DFT results

compound  symmetry  system  theory  remark  result
baddeleyite-type HfO$_{2}$  -  tin-sulfur pair ($\mathrm{Sn_{Hf}}$–$\mathrm{S_{O}}$), charge +1, spin 1/2, on the O site with 3 Hf at a mean 2.08 Å, about C1 symmetry, nucleus: Sn with 5 O at 2.01 to 2.22 Å and 1 S at 2.33 Å, part of the defect, 2.33 Å from the atom with the most spin  DD-PBE0 on HSE06 geometries  this charge is never the stable one  Voronoi spin population of the atom 0.002 electrons
zircon-type HfSiO$_{4}$  -  manganese dopant on a hafnium site ($\mathrm{Mn_{Hf}}$), charge -1, spin 2, about C2v symmetry, nucleus: Si with 4 O at 1.63 to 1.64 Å, 3.62 Å from the atom with the most spin, mean of 2 alike  r2SCAN on HSE06 geometries  -  Voronoi spin population of the atom 0.004 electrons
4H-SiC  P63mc  Be on Si's site next to F on C's site, 4H polytype, charge 0, spin 1/2, on the hexagonal site of Si and the quasi-cubic site of C, about C1 symmetry, nucleus: Si with 3 C at 1.85 to 1.86 Å, with the most spin  PBEsol on HSE06 geometries  this charge is never the stable one  Voronoi spin population of the atom 0.362 electrons
diamond cubic Si  -  hydrogen-selenium pair ($\mathrm{H_{i}}$–$\mathrm{Se_{Si}}$), charge 0, spin 1/2, about C3v symmetry, nucleus: Si with 4 Si at 2.35 to 2.36 Å, 3.86 Å from the atom with the most spin, mean of 3 alike  HSE06  the cell is far too small for this state  Voronoi spin population of the atom 0.010 electrons; net s-electron spin within the atom's projector augmented-wave sphere 0.002 electrons; atomic p spin population ρ$_{p}$ (PAW sphere) 0.001 electrons
α-Al2O3  R-3c  C on O's site next to Ge on Al's site, charge +1, spin 1, about C1 symmetry, nucleus: Al with 5 O at 1.79 to 1.99 Å and 1 C at 2.19 Å, 2.19 Å from the atom with the most spin  DD-PBE0 on HSE06 geometries  -  Voronoi spin population of the atom 0.065 electrons
β-Si$_{3}$N$_{4}$  P6$_{3}$/m, No. 176  palladium dopant on a silicon site ($\mathrm{Pd_{Si}}$), charge +1, spin 1/2, about Cs symmetry, nucleus: Pd with 4 N at 1.83 to 1.98 Å, part of the defect and with the most spin  PBEsol on HSE06 geometries  -  Voronoi spin population of the atom 0.326 electrons
C  Fd-3m, No. 227  carbon-silicon pair ($\mathrm{C_{i}}$–$\mathrm{Si_{C}}$), charge +1, spin 1/2, about Cs symmetry, nucleus: C with 3 C at 1.30 to 1.40 Å, part of the defect, 1.3 Å from the atom with the most spin  r2SCAN on HSE06 geometries  -  Voronoi spin population of the atom 0.002 electrons
zinc-blende GaP  F-43m, No. 216  germanium dopant on a phosphorus site ($\mathrm{Ge_{P}}$), charge 0, spin 1/2, about C1 symmetry, nucleus: Ga with 3 P at 2.34 to 2.36 Å and 1 Ge at 2.52 Å, 2.52 Å from the atom with the most spin  PBEsol on HSE06 geometries  sensitive to the k-mesh  Voronoi spin population of the atom 0.084 electrons
InGaZnO4  P2/m  W on In's site, Ga and Zn ordered in rows, charge +2, spin 1/2, on the In site with 6 O at a mean 2.19 Å, about Ci symmetry, nucleus: W with 6 O at 1.92 to 2.04 Å, part of the defect and with the most spin  DD-PBE0 on HSE06 geometries  sensitive to the k-mesh  Voronoi spin population of the atom 0.761 electrons
wurtzite AlN  -  chromium dopant on an aluminum site ($\mathrm{Cr_{Al}}$), charge 0, spin 3/2, about Cs symmetry, nucleus: Cr with 4 N at 1.95 to 1.98 Å, part of the defect and with the most spin  HSE06  -  Voronoi spin population of the atom 2.802 electrons; net s-electron spin within the atom's projector augmented-wave sphere 0.026 electrons; atomic p spin population ρ$_{p}$ (PAW sphere) 0.036 electrons; d-projected spin magnetization within the atom's PAW sphere 2.705 electrons
cubic InP  F-43m, No. 216  phosphorus-nitrogen pair ($\mathrm{P_{In}}$–$\mathrm{N_{P}}$), charge +1, spin 1/2, about C3v symmetry, nucleus: P with 3 P at 2.26 Å, part of the defect, 3.23 Å from the atom with the most spin  r2SCAN on HSE06 geometries  this charge is never the stable one  Voronoi spin population of the atom 0.053 electrons
ordered Hf$_{0.5}$Zr$_{0.5}$O$_{2}$  Pc, No. 7  tantalum-nitrogen pair ($\mathrm{Ta_{Hf}}$–$\mathrm{N_{O}}$), polar orthorhombic phase, Hf and Zr in alternate (001) planes, charge -1, spin 1/2, on the O site with 2 Hf and 2 Zr at a mean 2.19 Å, about C1 symmetry, nucleus: Ta with 1 N at 2.03 Å and 6 O at 2.06 to 2.35 Å, part of the defect and with the most spin  DD-PBE0 on HSE06 geometries  -  Voronoi spin population of the atom 0.634 electrons